HSE03 run on ordered Hf₀.₂₅Zr₀.₇₅Bi (Pmmn), tantalum substitutional on hafnium (Ta_Hf), 1-in-4 replacement finished: mean density of states in a window of roughly ±0.4 eV centred on EF = 0.502 states/eV per atom
HSE03 run on Fe₆Co (R3̄m), neutral iron vacancy (V_Fe) (next to 3 Co and 5 Fe), supercell of 28 atoms finished: mean density of states in a window of roughly ±0.4 eV centred on EF = 0.476 states/eV per atom, degree of spin polarisation around EF = -54.20 %, total spin magnetic moment of the cell = 71.48 μ_B, largest atomic spin magnetic moment = 3.076 μ_B
r2SCAN run on Sr₂Au₃Ga₄Sb (C222), zinc substitutional on gallium (Zn_Ga) (site 1 of 3), 1-in-12 replacement finished: mean density of states in a window of roughly ±0.4 eV centred on EF = 0.376 states/eV per atom
HSE12 run on diplatinum silicide (Pt₂Si) (P31m), gold substitutional on platinum (Au_Pt) (11-fold site), 1-in-18 replacement finished: mean density of states in a window of roughly ±0.4 eV centred on EF = 0.090 states/eV per atom
r2SCAN run on Ba3FeSb2O6 (P-3m1), neutral Sb vacancy, 36-atom cell (remark: not the ground state) finished: mean density of states in a window of roughly ±0.4 eV centred on EF = 0.267 states/eV per atom, degree of spin polarisation around EF = -28.83 %, total spin magnetic moment of the cell = 11.04 μ_B, largest atomic spin magnetic moment = 3.550 μ_B
BEEF-vdW run on V₃Cu₂ (I4/mmm), zinc substitutional on copper (Zn_Cu), 1-in-10 replacement finished: mean density of states in a window of roughly ±0.4 eV centred on EF = 0.821 states/eV per atom
r²SCAN+SOC run on NbVAl₂ (P4/mmm), chromium substitutional on vanadium (Cr_V), 25% Cr-doped finished: mean density of states in a window of roughly ±0.4 eV centred on EF = 0.575 states/eV per atom, total spin magnetic moment of the cell = 5.561 μ_B, largest atomic spin magnetic moment = 3.321 μ_B, maximum on-site orbital magnetic moment (absolute value) = 0.026 μ_B
vdW-DF2 run on Ba₂FeBiO₆ (I4/mmm), neutral hydrogen in an interstitial position (Hᵢ), supercell of 30 atoms (remark: not the ground state) finished: mean density of states in a window of roughly ±0.4 eV centred on EF = 0.372 states/eV per atom, degree of spin polarisation around EF = -79.08 %, total spin magnetic moment of the cell = 7.959 μ_B, largest atomic spin magnetic moment = 2.306 μ_B
HSEsol run on L12 VRh₃, cobalt substitutional on vanadium (Co_V), 1-in-8 replacement finished: mean density of states in a window of roughly ±0.4 eV centred on EF = 0.468 states/eV per atom, degree of spin polarisation around EF = -3.75 %, total spin magnetic moment of the cell = 4.198 μ_B, largest atomic spin magnetic moment = 2.485 μ_B
r2SCAN run on ZnIn₄Ga₅ (P1) (remark: doubtful) finished: mean density of states in a window of roughly ±0.4 eV centred on EF = 0.377 states/eV per atom
PBEsol run on NiAl2O4 (I41/amd), P substituting for O, 1 in 16 finished: mean density of states in a window of roughly ±0.4 eV centred on EF = 0.313 states/eV per atom, degree of spin polarisation around EF = -86.44 %, total spin magnetic moment of the cell = 5 μ_B, largest atomic spin magnetic moment = 1.456 μ_B
HSE06 run on La4PdPSe2 (P2/m) finished: mean density of states in a window of roughly ±0.4 eV centred on EF = 0.493 states/eV per atom, isotropic shear modulus μ (Hill approximation) = 31.92 GPa, Young's modulus (Voigt–Reuss–Hill average) = 83.03 GPa, highest Gamma-point phonon wavenumber of the calculated cell = 260.5 cm^-1, Poisson's ratio (Hill) = 0.301, longitudinal wave speed cL in a polycrystal = 4.222 km/s